Relaxed structures from a DFT study of AlCl3 adsorbed on Al-terminated Al3Ta(110) precovered with 15.1 F per nm²

They can include metastable forms and reference structures, such as a clean host or a free molecule. Learned potentials proposed many of the starting structures, and made any amorphous part.

A slab (Al67Cl3F21Ta18), relaxed in rev-vdW-DF2 with the first 48 atoms held:
109
Lattice="10.8783 0 0 -2.7196 12.8247 0 0 0 27.5" pbc="T T F"
Al 1.36 2.138 6
Al 4.079 2.138 6
Al 6.799 2.138 6
Al 9.518 2.138 6
Al -1.36 6.412 6
Al 1.36 6.412 6
Al 4.079 6.412 6
Al 6.799 6.412 6
Al -1.36 10.687 6
Al 1.36 10.687 6
Al 4.079 10.687 6
Al 6.799 10.687 6
Al 0 0 7.36
Ta 2.72 0 7.36
Al 5.439 0 7.36
Ta 8.159 0 7.36
Ta 0 4.275 7.36
Al 2.72 4.275 7.36
Ta 5.439 4.275 7.36
Al 8.159 4.275 7.36
Al 0 8.55 7.36
Ta 2.72 8.55 7.36
Al 5.439 8.55 7.36
Ta 8.159 8.55 7.36
Al 1.36 2.138 8.72
Al 4.079 2.138 8.72
Al 6.799 2.138 8.72
Al 9.518 2.138 8.72
Al -1.36 6.412 8.72
Al 1.36 6.412 8.72
Al 4.079 6.412 8.72
Al 6.799 6.412 8.72
Al -1.36 10.687 8.72
Al 1.36 10.687 8.72
Al 4.079 10.687 8.72
Al 6.799 10.687 8.72
Ta 0 0 10.079
Al 2.72 0 10.079
Ta 5.439 0 10.079
Al 8.159 0 10.079
Al 0 4.275 10.079
Ta 2.72 4.275 10.079
Al 5.439 4.275 10.079
Ta 8.159 4.275 10.079
Ta 0 8.55 10.079
Al 2.72 8.55 10.079
Ta 5.439 8.55 10.079
Al 8.159 8.55 10.079
Al 4.077 2.147 11.433
Al 6.835 2.116 11.441
Al 1.352 6.423 11.409
Al 1.339 10.688 11.442
Al 9.562 2.138 11.55
Al 1.391 2.164 11.506
Al 4.092 6.381 11.506
Al 9.497 6.442 11.54
Al 6.79 10.649 11.504
Al -1.38 10.701 11.491
Al 4.078 10.667 11.513
Al 6.823 6.391 11.589
Ta 5.513 4.164 12.694
Ta 0.042 4.362 12.69
Ta 8.108 8.596 12.718
Ta 5.544 12.783 12.673
Ta 2.696 0.025 12.777
Al 5.336 0.052 12.836
Al 5.386 8.413 12.779
Al 0.06 8.513 12.843
Ta 2.696 8.558 12.777
Al 0.028 0.004 12.862
Al 8.23 4.079 12.862
Al 2.833 4.427 12.887
F 6.622 0.004 14.118
F -1.219 8.72 14.142
Al 4.027 2.186 14.163
Al 1.3 6.376 14.176
Al 1.296 10.722 14.159
F 0.612 3.124 14.398
F 7.235 9.359 14.534
Al 6.446 5.68 14.648
Al 9.677 5.493 14.827
Al 6.687 11.105 14.757
Al 3.742 7.17 14.887
Al 9.159 1.069 14.969
Al 1.422 1.657 15.001
Al 6.461 3.039 14.955
Al 3.637 9.775 14.967
F 8.083 6.41 15.078
Al -0.944 11.804 15.068
F 2.829 2.628 15.527
F -0.03 6.702 15.488
F 5.208 10.357 15.532
F 5.261 1.908 15.618
F 7.908 2.169 15.613
F 2.561 6.042 15.585
F 5.343 6.722 15.618
F 0.1 10.491 15.648
F 2.565 11.04 15.578
F 8.339 11.204 15.615
F -0.25 1.523 15.846
F 6.217 12.473 16.024
F 6.622 4.448 16.075
F 3.619 8.466 16.216
F 1.846 0.308 16.266
F 9.513 4.494 16.284
Cl 1.149 3.891 17.901
Al 9.95 4.323 18.077
Cl 8.75 2.696 18.697
Cl 9.438 6.241 18.797

A slab (Al67Cl3F21Ta18), relaxed in rev-vdW-DF2 with the first 48 atoms held:
109
Lattice="10.8783 0 0 -2.7196 12.8247 0 0 0 27.5" pbc="T T F"
Al 1.36 2.138 6
Al 4.079 2.138 6
Al 6.799 2.138 6
Al 9.518 2.138 6
Al -1.36 6.412 6
Al 1.36 6.412 6
Al 4.079 6.412 6
Al 6.799 6.412 6
Al -1.36 10.687 6
Al 1.36 10.687 6
Al 4.079 10.687 6
Al 6.799 10.687 6
Al 0 0 7.36
Ta 2.72 0 7.36
Al 5.439 0 7.36
Ta 8.159 0 7.36
Ta 0 4.275 7.36
Al 2.72 4.275 7.36
Ta 5.439 4.275 7.36
Al 8.159 4.275 7.36
Al 0 8.55 7.36
Ta 2.72 8.55 7.36
Al 5.439 8.55 7.36
Ta 8.159 8.55 7.36
Al 1.36 2.138 8.72
Al 4.079 2.138 8.72
Al 6.799 2.138 8.72
Al 9.518 2.138 8.72
Al -1.36 6.412 8.72
Al 1.36 6.412 8.72
Al 4.079 6.412 8.72
Al 6.799 6.412 8.72
Al -1.36 10.687 8.72
Al 1.36 10.687 8.72
Al 4.079 10.687 8.72
Al 6.799 10.687 8.72
Ta 0 0 10.079
Al 2.72 0 10.079
Ta 5.439 0 10.079
Al 8.159 0 10.079
Al 0 4.275 10.079
Ta 2.72 4.275 10.079
Al 5.439 4.275 10.079
Ta 8.159 4.275 10.079
Ta 0 8.55 10.079
Al 2.72 8.55 10.079
Ta 5.439 8.55 10.079
Al 8.159 8.55 10.079
Al 4.05 2.139 11.444
Al 6.797 2.124 11.443
Al 1.334 6.423 11.41
Al 1.333 10.682 11.44
Al 1.366 2.141 11.493
Al 9.535 2.133 11.534
Al -1.375 10.681 11.473
Al 4.06 10.689 11.51
Al 6.798 10.675 11.461
Al 4.081 6.389 11.555
Al 6.802 6.406 11.596
Al 9.481 6.45 11.581
Ta 5.466 4.169 12.703
Ta 0.01 4.331 12.701
Ta 8.164 8.629 12.703
Ta -0.081 12.797 12.737
Ta 5.5 12.795 12.676
Al 5.27 0.048 12.829
Al 0.011 8.527 12.783
Ta 2.658 8.567 12.79
Al 5.314 8.577 12.823
Al 8.142 12.787 12.847
Al 8.187 4.046 12.873
Al 2.794 4.421 12.915
F 6.526 0.108 14.109
Al 3.911 2.115 14.199
Al 1.195 6.39 14.154
F 6.561 8.77 14.168
Al 1.219 10.769 14.187
F 0.616 2.985 14.313
F -1.853 9.437 14.439
Al 6.364 5.673 14.678
Al 9.609 5.503 14.806
Al 9.064 1.261 14.927
Al 1.321 1.412 14.94
Al 3.628 7.172 14.901
Al -1.348 11.269 14.893
Al 6.283 11.423 14.863
Al 6.333 3.075 14.984
Al 3.539 9.77 15.023
F 8.002 6.402 15.071
F -0.168 6.811 15.407
F 5.171 1.917 15.648
F 7.839 2.339 15.638
F 2.692 2.352 15.606
F 2.43 6.059 15.587
F 5.243 6.742 15.595
F 0.058 10.429 15.636
F 2.499 11.072 15.602
F 5.107 10.352 15.687
F 7.84 11.082 15.666
F -0.321 1.52 15.849
F -1.159 12.737 16.017
F 6.479 4.487 16.118
F 5.898 12.735 16.081
F 9.487 4.553 16.296
F 3.493 8.45 16.254
Cl 1.114 4.042 17.968
Al 9.915 4.463 18.102
Cl 9.375 6.414 18.716
Cl 8.706 2.861 18.766

A slab (Al67Cl3F21Ta18), relaxed in rev-vdW-DF2 with the first 48 atoms held:
109
Lattice="10.8783 0 0 -2.7196 12.8247 0 0 0 27.5" pbc="T T F"
Al 1.36 2.138 6
Al 4.079 2.138 6
Al 6.799 2.138 6
Al 9.518 2.138 6
Al -1.36 6.412 6
Al 1.36 6.412 6
Al 4.079 6.412 6
Al 6.799 6.412 6
Al -1.36 10.687 6
Al 1.36 10.687 6
Al 4.079 10.687 6
Al 6.799 10.687 6
Al 0 0 7.36
Ta 2.72 0 7.36
Al 5.439 0 7.36
Ta 8.159 0 7.36
Ta 0 4.275 7.36
Al 2.72 4.275 7.36
Ta 5.439 4.275 7.36
Al 8.159 4.275 7.36
Al 0 8.55 7.36
Ta 2.72 8.55 7.36
Al 5.439 8.55 7.36
Ta 8.159 8.55 7.36
Al 1.36 2.138 8.72
Al 4.079 2.138 8.72
Al 6.799 2.138 8.72
Al 9.518 2.138 8.72
Al -1.36 6.412 8.72
Al 1.36 6.412 8.72
Al 4.079 6.412 8.72
Al 6.799 6.412 8.72
Al -1.36 10.687 8.72
Al 1.36 10.687 8.72
Al 4.079 10.687 8.72
Al 6.799 10.687 8.72
Ta 0 0 10.079
Al 2.72 0 10.079
Ta 5.439 0 10.079
Al 8.159 0 10.079
Al 0 4.275 10.079
Ta 2.72 4.275 10.079
Al 5.439 4.275 10.079
Ta 8.159 4.275 10.079
Ta 0 8.55 10.079
Al 2.72 8.55 10.079
Ta 5.439 8.55 10.079
Al 8.159 8.55 10.079
Al 6.799 2.132 11.443
Al 1.34 6.395 11.419
Al 1.366 10.667 11.449
Al 1.365 2.114 11.482
Al 4.097 2.096 11.451
Al 9.512 2.159 11.522
Al 4.063 6.356 11.503
Al -1.373 10.689 11.478
Al 6.798 10.723 11.473
Al 6.805 6.417 11.584
Al 9.494 6.445 11.563
Al 4.085 10.683 11.626
Ta 8.176 0.07 12.706
Ta 5.451 4.214 12.712
Ta 0.003 4.299 12.707
Ta 8.178 8.625 12.679
Ta -0.034 12.768 12.731
Al 2.715 4.194 12.81
Al 0.047 8.46 12.805
Ta 2.696 8.462 12.78
Al 5.34 8.472 12.831
Al 10.85 0.013 12.866
Al 8.153 4.223 12.902
Al 2.734 12.737 12.929
F 6.604 8.996 14.08
Al 3.878 1.992 14.204
Al 6.703 2.151 14.195
Al 1.321 6.341 14.166
Al 1.276 10.713 14.207
F 0.527 2.907 14.354
F -1.749 9.349 14.409
F 4.648 5.173 14.677
Al -1.352 11.211 14.841
Al 6.119 11.364 14.817
Al -1.136 5.437 14.9
Al 3.885 6.91 14.936
Al 1.281 1.364 14.987
Al 6.566 5.503 15.022
Al 9.023 1.112 15.102
F 8.2 6.367 15.135
Al 3.547 9.56 15.061
F 5.3 1.789 15.348
F -0.031 6.761 15.426
F 5.683 7.044 15.449
F 7.793 11.032 15.466
F 2.714 2.251 15.625
F 7.879 2.351 15.632
F 2.474 5.997 15.589
F 0.073 10.412 15.613
F 2.532 10.899 15.636
F 5.086 10.213 15.715
F 10.559 1.423 15.936
F -1.174 12.648 15.995
F 5.924 12.576 16.218
F 3.596 8.213 16.253
F 9.663 4.455 16.353
F 6.622 4.611 16.424
Cl 1.291 3.876 17.968
Al -0.791 4.281 18.156
Cl 8.923 2.632 18.77
Cl -1.299 6.211 18.853

A slab (Al67Cl3F21Ta18), relaxed in rev-vdW-DF2 with the first 48 atoms held:
109
Lattice="10.8783 0 0 -2.7196 12.8247 0 0 0 27.5" pbc="T T F"
Al 1.36 2.138 6
Al 4.079 2.138 6
Al 6.799 2.138 6
Al 9.518 2.138 6
Al -1.36 6.412 6
Al 1.36 6.412 6
Al 4.079 6.412 6
Al 6.799 6.412 6
Al -1.36 10.687 6
Al 1.36 10.687 6
Al 4.079 10.687 6
Al 6.799 10.687 6
Al 0 0 7.36
Ta 2.72 0 7.36
Al 5.439 0 7.36
Ta 8.159 0 7.36
Ta 0 4.275 7.36
Al 2.72 4.275 7.36
Ta 5.439 4.275 7.36
Al 8.159 4.275 7.36
Al 0 8.55 7.36
Ta 2.72 8.55 7.36
Al 5.439 8.55 7.36
Ta 8.159 8.55 7.36
Al 1.36 2.138 8.72
Al 4.079 2.138 8.72
Al 6.799 2.138 8.72
Al 9.518 2.138 8.72
Al -1.36 6.412 8.72
Al 1.36 6.412 8.72
Al 4.079 6.412 8.72
Al 6.799 6.412 8.72
Al -1.36 10.687 8.72
Al 1.36 10.687 8.72
Al 4.079 10.687 8.72
Al 6.799 10.687 8.72
Ta 0 0 10.079
Al 2.72 0 10.079
Ta 5.439 0 10.079
Al 8.159 0 10.079
Al 0 4.275 10.079
Ta 2.72 4.275 10.079
Al 5.439 4.275 10.079
Ta 8.159 4.275 10.079
Ta 0 8.55 10.079
Al 2.72 8.55 10.079
Ta 5.439 8.55 10.079
Al 8.159 8.55 10.079
Al 6.821 2.116 11.419
Al 1.322 6.432 11.404
Al 1.358 10.677 11.421
Al 1.392 2.135 11.459
Al 4.104 2.112 11.499
Al 9.543 2.159 11.525
Al 4.085 6.372 11.464
Al 6.838 6.387 11.545
Al -1.394 10.716 11.464
Al 6.787 10.713 11.466
Al 9.505 6.459 11.573
Al 4.104 10.662 11.658
Ta 8.127 8.639 12.643
Ta 8.234 0.049 12.718
Ta 5.462 4.165 12.72
Ta 0.002 4.347 12.703
Ta 0.004 12.758 12.694
Ta 2.655 8.504 12.821
Al 0.044 0.143 12.893
Al 8.16 4.141 12.873
Al 2.772 4.557 12.863
Al 0.016 8.656 12.862
Al 2.799 12.752 12.872
Al 5.345 8.174 12.964
Al 1.119 6.456 14.131
F -1.311 8.946 14.142
Al 6.71 2.062 14.19
Al 1.367 10.757 14.202
F 0.848 3.048 14.334
F 7.04 9.492 14.257
F 3.05 1.494 14.36
F 5.864 7.4 14.63
Al 4.178 2.978 14.74
Al 6.521 11.221 14.738
Al 9.595 5.474 14.817
Al 6.192 5.555 14.879
Al -1.05 11.702 14.937
Al 9.147 1.096 15.038
Al 3.701 9.734 14.97
F 7.991 6.24 15.111
Al 3.488 7.076 15.115
Al 1.498 1.805 15.349
F -0.313 6.902 15.316
F 8.261 11.132 15.537
F 5.353 1.929 15.61
F 2.627 11.002 15.624
F 7.95 2.27 15.665
F 2.064 6.186 15.747
F 5.224 10.343 15.673
F 0.104 10.561 15.667
F 4.588 5.912 15.903
F -0.224 1.677 15.958
F 2.723 2.942 16.085
F 1.83 0.257 16.196
F 6.312 12.534 16.157
F 3.659 8.435 16.299
F 6.653 4.68 16.489
Cl 9.72 4.539 16.983
Al 7.687 4.853 17.919
Cl 7.504 6.855 18.522
Cl 7.325 3.259 19.22

A slab (Al67Cl3F21Ta18), relaxed in rev-vdW-DF2 with the first 48 atoms held:
109
Lattice="10.8783 0 0 -2.7196 12.8247 0 0 0 27.5" pbc="T T F"
Al 1.36 2.138 6
Al 4.079 2.138 6
Al 6.799 2.138 6
Al 9.518 2.138 6
Al -1.36 6.412 6
Al 1.36 6.412 6
Al 4.079 6.412 6
Al 6.799 6.412 6
Al -1.36 10.687 6
Al 1.36 10.687 6
Al 4.079 10.687 6
Al 6.799 10.687 6
Al 0 0 7.36
Ta 2.72 0 7.36
Al 5.439 0 7.36
Ta 8.159 0 7.36
Ta 0 4.275 7.36
Al 2.72 4.275 7.36
Ta 5.439 4.275 7.36
Al 8.159 4.275 7.36
Al 0 8.55 7.36
Ta 2.72 8.55 7.36
Al 5.439 8.55 7.36
Ta 8.159 8.55 7.36
Al 1.36 2.138 8.72
Al 4.079 2.138 8.72
Al 6.799 2.138 8.72
Al 9.518 2.138 8.72
Al -1.36 6.412 8.72
Al 1.36 6.412 8.72
Al 4.079 6.412 8.72
Al 6.799 6.412 8.72
Al -1.36 10.687 8.72
Al 1.36 10.687 8.72
Al 4.079 10.687 8.72
Al 6.799 10.687 8.72
Ta 0 0 10.079
Al 2.72 0 10.079
Ta 5.439 0 10.079
Al 8.159 0 10.079
Al 0 4.275 10.079
Ta 2.72 4.275 10.079
Al 5.439 4.275 10.079
Ta 8.159 4.275 10.079
Ta 0 8.55 10.079
Al 2.72 8.55 10.079
Ta 5.439 8.55 10.079
Al 8.159 8.55 10.079
Al 1.344 6.394 11.42
Al 1.369 10.669 11.443
Al 1.356 2.112 11.492
Al 4.094 2.097 11.453
Al 6.801 2.143 11.453
Al 9.511 2.166 11.528
Al 4.06 6.352 11.5
Al 9.495 6.451 11.545
Al -1.366 10.673 11.5
Al 6.787 10.708 11.474
Al 6.802 6.409 11.554
Al 4.081 10.685 11.64
Ta 8.178 0.08 12.693
Ta 5.451 4.217 12.718
Ta -0.011 4.321 12.69
Ta 8.173 8.604 12.686
Al 2.695 4.178 12.81
Al 0.049 8.448 12.792
Ta 2.699 8.456 12.77
Al 5.322 8.451 12.828
Ta -0.049 12.771 12.788
Al 8.152 4.299 12.921
Al 8.116 12.724 12.864
Al 2.741 12.767 12.928
F 6.583 8.85 14.079
Al 3.941 2.016 14.225
Al 6.777 2.146 14.215
Al 1.291 6.345 14.171
Al 1.322 10.698 14.152
F 0.299 2.893 14.342
F -1.831 9.234 14.484
F 4.609 5.163 14.64
Al 1.337 1.471 14.702
Al 6.023 11.434 14.826
Al 3.874 6.898 14.951
Al -1.358 10.992 14.971
Al 9.19 1.147 15.067
Al -1.115 5.342 15.06
Al 6.546 5.439 15.103
Al 3.542 9.548 15.069
F 8.179 6.24 15.278
F 7.701 11.028 15.33
F 5.355 1.809 15.373
F -0.047 6.766 15.409
F 0.187 10.133 15.45
F 5.652 6.969 15.536
F 2.662 2.333 15.584
F 8.024 2.366 15.608
F 2.454 5.991 15.599
F 2.559 10.934 15.583
F 5.078 10.219 15.717
F -0.057 1.168 15.868
F 5.959 12.655 16.207
F 3.582 8.211 16.261
F 9.857 4.338 16.385
F 6.469 4.461 16.444
F -1.146 11.986 16.473
Cl -1.899 9.42 17.797
Al -1.143 11.379 18.237
Cl 0.904 11.471 18.741
Cl -2.482 12.693 19.187

A slab (Al67Cl3F21Ta18), relaxed in rev-vdW-DF2 with the first 48 atoms held:
109
Lattice="10.8783 0 0 -2.7196 12.8247 0 0 0 27.5" pbc="T T F"
Al 1.36 2.138 6
Al 4.079 2.138 6
Al 6.799 2.138 6
Al 9.518 2.138 6
Al -1.36 6.412 6
Al 1.36 6.412 6
Al 4.079 6.412 6
Al 6.799 6.412 6
Al -1.36 10.687 6
Al 1.36 10.687 6
Al 4.079 10.687 6
Al 6.799 10.687 6
Al 0 0 7.36
Ta 2.72 0 7.36
Al 5.439 0 7.36
Ta 8.159 0 7.36
Ta 0 4.275 7.36
Al 2.72 4.275 7.36
Ta 5.439 4.275 7.36
Al 8.159 4.275 7.36
Al 0 8.55 7.36
Ta 2.72 8.55 7.36
Al 5.439 8.55 7.36
Ta 8.159 8.55 7.36
Al 1.36 2.138 8.72
Al 4.079 2.138 8.72
Al 6.799 2.138 8.72
Al 9.518 2.138 8.72
Al -1.36 6.412 8.72
Al 1.36 6.412 8.72
Al 4.079 6.412 8.72
Al 6.799 6.412 8.72
Al -1.36 10.687 8.72
Al 1.36 10.687 8.72
Al 4.079 10.687 8.72
Al 6.799 10.687 8.72
Ta 0 0 10.079
Al 2.72 0 10.079
Ta 5.439 0 10.079
Al 8.159 0 10.079
Al 0 4.275 10.079
Ta 2.72 4.275 10.079
Al 5.439 4.275 10.079
Ta 8.159 4.275 10.079
Ta 0 8.55 10.079
Al 2.72 8.55 10.079
Ta 5.439 8.55 10.079
Al 8.159 8.55 10.079
Al 6.824 2.129 11.437
Al 4.079 2.151 11.427
Al 1.339 6.417 11.41
Al 1.343 10.685 11.447
Al 1.405 2.176 11.538
Al 9.561 2.157 11.521
Al 4.079 6.378 11.543
Al 6.815 6.387 11.469
Al -1.386 10.71 11.486
Al 4.075 10.676 11.515
Al 6.783 10.666 11.534
Al 9.492 6.426 11.563
Ta 2.741 0 12.695
Ta 8.268 0.004 12.678
Ta 5.487 4.173 12.687
Ta 0.018 4.356 12.715
Al 5.353 0.062 12.842
Al 5.375 8.481 12.791
Al 0.057 8.554 12.847
Ta 2.677 8.554 12.771
Ta 8.072 8.581 12.754
Al 0.056 0.136 12.886
Al 8.187 4.025 12.901
Al 2.795 4.371 12.887
Al 6.502 6.163 14.146
F -1.212 8.718 14.146
F 3.902 12.81 14.127
Al 3.891 2.126 14.164
Al 1.291 6.377 14.16
Al 1.213 10.791 14.193
F 0.474 3.074 14.573
F 7.367 9.523 14.578
Al 6.689 11.204 14.745
Al 9.634 5.545 14.782
Al 3.731 7.179 14.885
Al 3.615 9.786 14.936
Al 9.011 1.163 15.007
Al -0.99 12.148 15.038
Al 6.272 3.283 15.129
F 8.077 6.453 15.1
F -0.043 6.695 15.508
F 5.358 6.701 15.49
F 5.204 10.373 15.46
F 5.136 1.929 15.566
F 7.747 2.25 15.608
F 2.774 2.74 15.583
F 2.552 6.049 15.606
F 2.527 11.02 15.591
F 8.313 11.485 15.634
F 0.004 10.797 15.694
Al 1.114 2.275 15.968
F 6.082 12.529 16.022
F 10.278 1.711 16.188
F 3.643 8.479 16.21
F 1.657 0.613 16.381
F 6.41 4.33 16.448
F 9.459 4.588 16.356
Cl 1.067 3.58 17.802
Al 9.782 4.348 18.085
Cl 8.639 2.798 18.88
Cl -0.924 6.212 19.004

A slab (Al66F21Ta18), relaxed in rev-vdW-DF2 with the first 48 atoms held:
105
Lattice="10.8783 0 0 -2.7196 12.8247 0 0 0 27.5" pbc="T T F"
Al 1.36 2.138 6
Al 4.079 2.138 6
Al 6.799 2.138 6
Al 9.518 2.138 6
Al -1.36 6.412 6
Al 1.36 6.412 6
Al 4.079 6.412 6
Al 6.799 6.412 6
Al -1.36 10.687 6
Al 1.36 10.687 6
Al 4.079 10.687 6
Al 6.799 10.687 6
Al 0 0 7.36
Ta 2.72 0 7.36
Al 5.439 0 7.36
Ta 8.159 0 7.36
Ta 0 4.275 7.36
Al 2.72 4.275 7.36
Ta 5.439 4.275 7.36
Al 8.159 4.275 7.36
Al 0 8.55 7.36
Ta 2.72 8.55 7.36
Al 5.439 8.55 7.36
Ta 8.159 8.55 7.36
Al 1.36 2.138 8.72
Al 4.079 2.138 8.72
Al 6.799 2.138 8.72
Al 9.518 2.138 8.72
Al -1.36 6.412 8.72
Al 1.36 6.412 8.72
Al 4.079 6.412 8.72
Al 6.799 6.412 8.72
Al -1.36 10.687 8.72
Al 1.36 10.687 8.72
Al 4.079 10.687 8.72
Al 6.799 10.687 8.72
Ta 0 0 10.079
Al 2.72 0 10.079
Ta 5.439 0 10.079
Al 8.159 0 10.079
Al 0 4.275 10.079
Ta 2.72 4.275 10.079
Al 5.439 4.275 10.079
Ta 8.159 4.275 10.079
Ta 0 8.55 10.079
Al 2.72 8.55 10.079
Ta 5.439 8.55 10.079
Al 8.159 8.55 10.079
Al 4.077 2.149 11.434
Al 6.838 2.119 11.441
Al 1.351 6.423 11.41
Al 1.34 10.688 11.439
Al 9.562 2.141 11.547
Al 1.391 2.162 11.498
Al 4.094 6.38 11.502
Al 9.497 6.442 11.541
Al -1.381 10.699 11.489
Al 4.077 10.671 11.518
Al 6.787 10.651 11.504
Al 6.823 6.391 11.591
Ta 5.515 4.161 12.698
Ta 0.045 4.357 12.686
Ta 8.106 8.596 12.717
Ta 5.544 12.792 12.677
Ta 2.695 0.024 12.78
Al 5.338 0.068 12.84
Al 5.385 8.412 12.778
Al 0.054 8.506 12.843
Ta 2.693 8.556 12.775
Al 8.24 4.095 12.871
Al 2.833 4.438 12.89
Al -2.693 12.818 12.853
F 6.619 0.008 14.125
F -1.224 8.722 14.141
Al 4.018 2.205 14.175
Al 1.274 6.371 14.176
Al 1.307 10.714 14.152
F 0.613 3.089 14.36
F 7.224 9.359 14.532
Al 6.462 5.672 14.657
Al 6.685 11.114 14.748
Al 1.435 1.613 14.937
Al 3.739 7.152 14.865
Al 9.174 1.098 14.971
Al 6.476 3.026 14.956
Al 9.692 5.39 14.952
Al 3.647 9.765 14.957
F 8.087 6.386 15.085
Al -0.942 11.775 15.057
F -0.025 6.695 15.492
F 5.209 10.368 15.54
F 5.243 1.927 15.633
F 2.786 2.622 15.556
F 2.558 6.038 15.596
F 5.34 6.712 15.613
F 0.108 10.473 15.65
F 2.572 11.027 15.581
F 8.34 11.188 15.615
F 7.891 2.139 15.671
F -0.219 1.515 15.847
F 6.234 12.486 16.023
F 6.589 4.433 16.085
F 3.627 8.456 16.208
F 1.857 0.276 16.254
F 9.542 4.416 16.307
